Calculated properties

cubic TiP2O7 in Pa-3
functional: r²SCAN
enthalpy of formation: -2.67 eV atom⁻¹

LiV2B6 in P6/mmm
functional: GGA-PBE
enthalpy of formation: -0.56 eV atom⁻¹

BaVMnH6 in Ima2
functional: r²SCAN
enthalpy of formation: -0.35 eV atom⁻¹

Nd2TiNb2O10 in P21/c
functional: r2SCAN+rVV10
enthalpy of formation: -3.37 eV atom⁻¹

ZnNi3Fe2O8 in R-3m
functional: r²SCAN
enthalpy of formation: -1.39 eV atom⁻¹

CsSnBi in Imm2
functional: r2SCAN+rVV10
enthalpy of formation: -0.39 eV atom⁻¹

V9Ir3Si4 in I-42m
functional: r²SCAN
enthalpy of formation: -0.60 eV atom⁻¹

CsI in Fm-3m
functional: HSE
enthalpy of formation: -1.70 eV atom⁻¹
expt.: CsI (Pm-3m): formation enthalpy = -337 kJ/mol (298 K)